DFT results

* RbCaBr₂I (space group Pmma, orthorhombic), +1.2% uniaxial strain along [001]: DFT (PBE) electron effective mass 0.36 m_e
* NaLiBi₂O₆ (space group R32, rhombohedral): DFT (PBEsol) electron effective mass 0.57 m_e
* Sn₃S₄Se₂, 2D sheet, +0.75% uniaxial strain in its plane, at right angles to a shortest lattice vector: PBE+D3 electron effective mass 0.35 m_e
* La₂YLuO₆ (space group P3m1, trigonal): DFT (PBE) electron effective mass 1.64 m_e
* SnGe₄Si₇ (space group Cm, monoclinic), +2.25% uniaxial strain along [010], other dimensions held: GFN1-xTB (tight binding) (remark: doubtful: the gap is so narrow that the bands may be inverted) electron effective mass 0.34 m_e
* HgGaSeTe (space group C2): DFT (PBE) (remark: doubtful) electron effective mass 0.47 m_e
* SnGeHf2O8 (space group Cmm2), at 8 GPa: optB88-vdW electron effective mass 0.44 m_e
* Mg2ZnO3 (space group C2/m): DFT (PBEsol) electron effective mass 0.30 m_e
* In₂GeSiO₇ (space group Cm, monoclinic): PBE+D3 electron effective mass 0.29 m_e
* zincblende gallium monophosphide (space group F4̄3m, cubic): DFT (PBEsol) electron effective mass 0.31 m_e [observed: electron mass 0.25 m_e (n-type, cyclotron mass, B along [100], pulsed-field cyclotron resonance)]
* SnSiO₄ (space group Cmmm, orthorhombic): DFT (PBE) electron effective mass 0.27 m_e
* Mg3ZnCd2S3Se3 (space group Cm), +1.5% uniaxial strain along [010]: GLLB-SC electron effective mass 0.21 m_e
* ZrSiO₄ (zirconium(IV) silicate) (space group P2₁2₁2, orthorhombic), on the lattice of GeSiO4: DFT (PBEsol) electron effective mass 0.87 m_e
* Bi₂Se₃ (dibismuth triselenide), 2D sheet: DFT (PBE) electron effective mass 0.11 m_e
* InGaAsP (space group Cm, monoclinic), -3% biaxial strain in the (010) plane, other dimensions held: DFT (PBEsol) electron effective mass 0.07 m_e
* CuSbTe₂ (copper antimony ditelluride) (space group Pnma, orthorhombic): LDA+U electron effective mass 0.32 m_e
* KMgAs (space group P4/nmm, tetragonal): DFT (PBE) electron effective mass 0.14 m_e
* Rb₂Ni₃S₄ (space group Fmmm, orthorhombic), -1.5% uniaxial strain along [010]: LAK electron effective mass 1.06 m_e
* Sn₃GeO₈ (space group C2/m, monoclinic): DFT (PBE) electron effective mass 0.16 m_e
* MgZnAl4O8 (space group F-43m): r2SCAN meta-GGA electron effective mass 0.38 m_e
* gamma-TaNO: r2SCAN meta-GGA electron effective mass 1.19 m_e
* ZrPtS₄ (space group P3m1, trigonal): GLLB-SC electron effective mass 0.64 m_e
* Al₂PAs (space group R3m, rhombohedral): DFT (PBE) electron effective mass 0.32 m_e
* Ta3NbN4O4 (space group Cm): LDA+U (remark: doubtful) electron effective mass 0.84 m_e